First-principles data

At the LDA level, AgAlSiTe3Se in P1 (remark: doubtful) shows a hole effective mass (harmonic mean over directions) of 0.322 mₑ.
According to PBEsol, C3MoNb2Ta3 in P3m1, #156 has a bulk modulus of 260 GPa.
According to PBEsol, KSe2Sm in R-3m, #166 (at 0.5 gigapascals) has a lowest ω_opt(Γ) (< 0 if imaginary) of 99.07 cm^-1.
According to PET-OMat-S (machine-learned potential), C4GeMoW2 in P3m1, #156 (remark: without LO-TO splitting) has a highest phonon wavenumber at q = 0 (without LO–TO splitting) of 696 cm^-1.
At the HSE06 level, BrIOSr2 in Ima2, #46 (under biaxial strain of +1.5% in the (100) plane) shows a calculated band gap of 4.60 eV.
According to PBEsol, Ca2LiNTe in P4/mmm, #123 has a bulk modulus of 59 GPa.
According to HSE06, Ru3W in Pm-3m, #221 has a lowest ω_opt(Γ) (< 0 if imaginary) of 98.13 cm^-1.
At the HSE06 level, NiRh5 in P4/mmm, #123 (remark: without LO-TO splitting) shows a highest phonon wavenumber at q = 0 (without LO–TO splitting) of 275 cm^-1.
At the HSE06 level, NaLuO2 in P63/mmc (at 6 GPa) shows a calculated band gap of 5.63 eV.
At the PET-OMat-S (machine-learned potential) level, Ag2CaGeS4 in I222, #23 shows an E_f of -0.69 eV atom⁻¹.
According to PET-OMat-S (machine-learned potential), Cu2MgTe4Zr in I-42m, #121 (remark: without LO-TO splitting) has a highest phonon wavenumber at q = 0 (without LO–TO splitting) of 241 cm^-1.
At the HSE06 level, AgSi3Sr in Fmm2, #42 shows a near-Fermi-level density of states (DOS, window half-width ≈ 0.4 eV) of 0.202 states/eV per atom.